r2SCAN+rVV10 run on monoclinic rubidium vanadium telluride RbV5Te8 (space group C2/m) finished: 5p orbital population per Te atom (occupied states) = 4.5, occupied Te 5p band center relative to the Fermi level = -2.94 eV